Computed values

* trigonal Ni₂Al₂Si (P3̄m1): r²SCAN cell volume per atom 13 Å³ per atom
* Mn3TiO8 (R-3m): r2SCAN+U+rVV10 cell volume per atom 11 Å³ per atom
* Mn2NiRhN (P4/mmm): r²SCAN cell volume per atom 12 Å³ per atom
* hexagonal NbRuGa (P6₃/mmc): r²SCAN cell volume per atom 15 Å³ per atom